{"formula": "CrNi5Zn4", "sg": "P4/mmm", "xc": "MACE-MPA-0 (machine-learned potential)", "Hill-averaged shear modulus G_H [GPa]": 68.79, "polycrystalline Young's modulus (Hill) [GPa]": 179.5, "C11 [GPa]": 241.4, "C12 [GPa]": 72.06, "C13 [GPa]": 139.3, "C33 [GPa]": 198.2}
{"formula": "Ti8InPbSn2", "sg": "Imm2", "xc": "PET-OMAD-S (machine-learned potential)", "Hill-averaged shear modulus G_H [GPa]": 48.42, "polycrystalline Young's modulus (Hill) [GPa]": 126.2, "maximum zone-centre phonon frequency ω_max of the modelled cell [1/cm]": 275.1, "energy relative to the composition-weighted average of Ti4PbSn and Ti4InSn in their P-6m2 forms [meV/atom]": -1.868, "Poisson's ratio (Voigt–Reuss–Hill average)": 0.303, "longitudinal sound speed in the polycrystalline material [km/s]": 4.858}
{"formula": "RuRhAl2", "sg": "P4/mmm", "xc": "PET-OMat-S (machine-learned potential)", "Hill-averaged shear modulus G_H [GPa]": 106.9, "polycrystalline Young's modulus (Hill) [GPa]": 270.4, "C11 [GPa]": 324.0, "C12 [GPa]": 121.2, "C13 [GPa]": 126.3, "C33 [GPa]": 331.8}
{"formula": "Co5Sb4", "sg": "I4/m", "xc": "SevenNet-l3i5 (machine-learned potential)", "Hill-averaged shear modulus G_H [GPa]": 26.34, "polycrystalline Young's modulus (Hill) [GPa]": 71.81, "C11 [GPa]": 112.0, "C12 [GPa]": 77.30, "C13 [GPa]": 76.24, "C33 [GPa]": 104.5}
{"formula": "TaTiCo5Ru", "sg": "Pmm2", "xc": "SevenNet-0 (machine-learned potential)", "Hill-averaged shear modulus G_H [GPa]": 45.37, "polycrystalline Young's modulus (Hill) [GPa]": 125.7, "maximum zone-centre phonon frequency ω_max of the modelled cell [1/cm]": 240.0, "Poisson's ratio (Voigt–Reuss–Hill average)": 0.385, "longitudinal sound speed in the polycrystalline material [km/s]": 4.811, "shear sound speed (polycrystalline) [km/s]": 2.079}
{"formula": "CsRb2Ag3As2", "sg": "R-3m", "xc": "GGA-PBEsol", "Hill-averaged shear modulus G_H [GPa]": 11.35, "polycrystalline Young's modulus (Hill) [GPa]": 29.37, "C11 [GPa]": 38.47, "C12 [GPa]": 12.61, "C13 [GPa]": 17.44, "C33 [GPa]": 43.18}
{"formula": "Hg2Zn3Se3STe", "sg": "Pm", "xc": "Stillinger-Weber (force field)", "Hill-averaged shear modulus G_H [GPa]": 27.20, "polycrystalline Young's modulus (Hill) [GPa]": 72.25, "maximum zone-centre phonon frequency ω_max of the modelled cell [1/cm]": 404.4, "energy relative to the composition-weighted average of Hg2Zn3Se4Te and Hg2Zn3S4Te in their R3m forms [meV/atom]": 2.313, "Poisson's ratio (Voigt–Reuss–Hill average)": 0.328, "longitudinal sound speed in the polycrystalline material [km/s]": 4.041}
{"formula": "Ni7Ge2Si", "sg": "I4/mmm", "xc": "PET-OMat-S (machine-learned potential)", "Hill-averaged shear modulus G_H [GPa]": 63.62, "polycrystalline Young's modulus (Hill) [GPa]": 169.6, "C11 [GPa]": 222.7, "C12 [GPa]": 132.0, "C13 [GPa]": 150.9, "C33 [GPa]": 212.8}